Calculated properties

Crystal	Symmetry	Functional	Result
CaV4O8	C2/m	hybrid DFT (HSE06)	calculated band gap 0.62 eV
orthorhombic Ba3AgAu2	Cmmm	DFT (r2SCAN)	nearest-neighbour bond length d(Ba–Au) 3.42 Å; nearest-neighbour bond length d(Ba–Ag) 3.47 Å